tetragonal Mg1 Ti2 Zr3 (space group P4/mmm) | r²SCAN+SOC | density of electronic states g(E) within roughly 0.2 eV on either side of the Fermi level 1.008 states/eV per atom
hexagonal Gd2 In1 (space group P6₃/mmc) | PBEsol | density of electronic states g(E) within roughly 0.2 eV on either side of the Fermi level 1.076 states/eV per atom | spin polarisation of the electronic states near the Fermi level 38.29 % | largest single-site spin moment (m_max) 7.421 Bohr magnetons
rhombohedral Cr1 Ta2 V3 (space group R-3m) | r2SCAN | density of electronic states g(E) within roughly 0.2 eV on either side of the Fermi level 0.616 states/eV per atom
orthorhombic Nb1 P1 (space group Cmcm) | HSEsol | density of electronic states g(E) within roughly 0.2 eV on either side of the Fermi level 0.391 states/eV per atom | Fermi-surface average of vF 5.062 10⁵ m/s
trigonal Au1 In1 Ni1 Sn1 (space group P3m1) | SCAN | density of electronic states g(E) within roughly 0.2 eV on either side of the Fermi level 0.440 states/eV per atom | Fermi-surface average of vF 8.452 10⁵ m/s
tetragonal Ag2 Ni2 Sb1 Sn1 (space group P4mm), on the lattice of Ag2Au2SnSb | LDA | density of electronic states g(E) within roughly 0.2 eV on either side of the Fermi level 0.624 states/eV per atom
tetragonal Al1 Ru1 (space group P4mm) | HSEsol+SOC | density of electronic states g(E) within roughly 0.2 eV on either side of the Fermi level 0.431 states/eV per atom
HfSeTe (space group P3m1), +3.6% uniaxial strain along [11-20] | optB88-vdW | density of electronic states g(E) within roughly 0.2 eV on either side of the Fermi level 0.182 states/eV per atom
TaNb2Cr2Mo (space group Cmmm), -2.4% biaxial strain in the (010) plane | AM05 | density of electronic states g(E) within roughly 0.2 eV on either side of the Fermi level 0.776 states/eV per atom
trigonal In2 Se1 (space group P-3m1), on the lattice of In2Te | PBEsol | density of electronic states g(E) within roughly 0.2 eV on either side of the Fermi level 0.284 states/eV per atom
cubic Rh1 Sn1 Zr6 (space group Pm-3) | r2SCAN | density of electronic states g(E) within roughly 0.2 eV on either side of the Fermi level 1.223 states/eV per atom
tetragonal Cu2 Pb1 Se4 Zn1 (space group I-4), at 6 GPa | r²SCAN-L | density of electronic states g(E) within roughly 0.2 eV on either side of the Fermi level 0.220 states/eV per atom
tetragonal Al3 Au1 Sr1 (space group I4mm) | HSE06 | density of electronic states g(E) within roughly 0.2 eV on either side of the Fermi level 0.336 states/eV per atom
trigonal Pt1 Rh2 Ru3 (space group P3m1) | MS2 | density of electronic states g(E) within roughly 0.2 eV on either side of the Fermi level 1.071 states/eV per atom
orthorhombic Ag1 Ba2 (space group Amm2) | HISS | density of electronic states g(E) within roughly 0.2 eV on either side of the Fermi level 0.759 states/eV per atom | Fermi-surface average of vF 4.271 10⁵ m/s
cubic Re1 Ta1 (space group Pm-3m), on the lattice of TaMn | r2SCAN | density of electronic states g(E) within roughly 0.2 eV on either side of the Fermi level 0.198 states/eV per atom | Fermi-surface average of vF 10.13 10⁵ m/s